Sr2Ga3Sn (Fmmm), (111) surface; r2SCAN; work function Φ: 3.62 eV
Zn3Se2S (Cc); r2SCAN; B_0: 69 GPa
Cu2MgSiTe4 (I-42m); r2SCAN+rVV10; maximum M_2 (longitudinal acoustic mode): 45.00 10⁻¹⁵ s³/kg; Brillouin figure (n⁷p²/ρv)_max: 91.9 10⁻⁹ m² s/kg; pressure dependence of the mean index of refraction d⟨n⟩/dP: -7.68 10⁻³ per GPa; maximum stress-optic coefficient: 57.3 per TPa
ScNb4C4 (I4/m), (001) surface; r2SCAN; work function Φ: 3.60 eV